DFT results

[r²SCAN+rVV10] Mo3PN4 (space group P-42c): maximum local magnetic moment = 0.80 Bohr magnetons, magnetisation μ0M = 0.03 T, Fermi-level spin polarization magnitude = 30 %, energy change from FM to the most stable non-FM ordering = -271 meV per magnetic atom
[r²SCAN+rVV10] monoclinic niobium monoselenide (space group No. 12): maximum local magnetic moment = 0.91 Bohr magnetons, magnetisation μ0M = 0.00 T, Fermi-level spin polarization magnitude = 0.00 %, energy change from FM to the most stable non-FM ordering = -94 meV per magnetic atom